Simulation summary

formula  symmetry  method  energy above hull [meV/atom]  cohesive energy [eV/atom]  density [g/cm³]
Cu3O2(SO4)  P21  DFT-r2SCAN  79  4.13  4.76